DFT results

Within r2SCAN's bands with HSE06's correction to the gap (with spin-orbit coupling), hexagonal antiperovskite Ba3SbN (temperature: 300, doping: 20) is found to have a calculated band gap (+) or band overlap (−) with spin–orbit coupling of 1.38 eV.
Within r2SCAN's bands with HSE06's correction to the gap (with spin-orbit coupling), Ba2ZnAs2 in Ibam (temperature: 300, doping: 20) is found to have a calculated band gap (+) or band overlap (−) with spin–orbit coupling of 1.12 eV.
LuAl3C3 in P63/mmc (temperature: 300, doping: 20) was studied in r2SCAN's bands with HSE06's correction to the gap (with spin-orbit coupling), where its calculated band gap (+) or band overlap (−) with spin–orbit coupling equals 0.70 eV.
CuInSnSe4 in I-4 (temperature: 300, doping: 20) was studied in r2SCAN's bands with HSE06's correction to the gap (with spin-orbit coupling), where its calculated band gap (+) or band overlap (−) with spin–orbit coupling equals 1.38 eV.